Calculated properties

According to r2SCAN with HSE06 band edges, S_Bi in wittichenite (BiCu3S3) (at the defect's most favorable μ limit) (remark: further charges may be stable) has a formation energy (EF = Eg/2) of 2.15 eV. At the r2SCAN with HSE06 band edges level, Ta_Ga in GaAs (at the defect's most favorable μ limit) shows a formation energy (EF = Eg/2) of 2.63 eV. According to r2SCAN with HSE06 band edges, N_O in monoclinic Al4TiO8 in C2/m (4i site at (0.44, 0, 0.08), under the growth conditions most favorable for the defect) (remark: further charges may be stable) has a formation energy (EF = Eg/2) of 2.42 eV. According to r2SCAN with HSE06 band edges, S_F in monoclinic SrCF in C2/m (at the defect's most favorable μ limit) has a formation energy (EF = Eg/2) of 3.39 eV. At the r2SCAN with HSE06 band edges level, F vacancy in Lu(SeO3)F in P21/m (in the growth that favours it most) (remark: further charges may be stable) shows a formation energy (EF = Eg/2) of 2.41 eV. At the r2SCAN+rVV10 with HSE06 band edges level, F_S in orthorhombic Sr2SnS4 in Ama2 (Wyckoff position 4b at (0.25, 0.07, 0.81), most favourable chemical potential limit for the defect) shows a formation energy (EF = Eg/2) of 1.03 eV. According to r2SCAN+rVV10 with HSE06 band edges, V_O in downeyite (SeO2) (8h site at (0.06, 0.83, 0), under the most favorable growth conditions for the defect) (remark: further charges may be stable; The perfect crystal gains by a distortion that a defect or a carrier set off in another calculation, so it is probably unstable at 0 K, and these numbers are for the undistorted form) has a formation energy (EF = Eg/2) of 1.02 eV. At the r2SCAN+rVV10 with HSE06 band edges level, H_i in kawazulite (Bi2Te2Se) (at the defect's most favorable μ limit) shows a formation energy (EF = Eg/2) of 1.45 eV. According to r2SCAN+rVV10 with HSE06 band edges, Li_Ca in orthorhombic BaCaMgSbP in Cmc21 (at the defect's most favorable μ limit) (remark: further charges may be stable) has a formation energy (EF = Eg/2) of 1.32 eV. At the r2SCAN+rVV10 with HSE06 band edges level, S vacancy in P2N6H10S in P21/c (in equilibrium with the phases into which the crystal would decompose) shows a formation energy (EF = Eg/2) of 1.25 eV. At the r2SCAN with HSE06 band edges level, V_Sc in rhombohedral ScWN3 in R3c (assuming phase equilibrium with the bulk decomposition products) (remark: further charges may be stable) shows a formation energy (EF = Eg/2) of 2.66 eV. According to r2SCAN with HSE06 band edges, Ce_Zn in tetragonal Zn2SnSiAs4 in I-4 (Wyckoff position 2c at (0, 0.5, 0.25), growth conditions giving the defect its lowest formation energy) (remark: further charges may be stable) has a formation energy (EF = Eg/2) of 2.51 eV.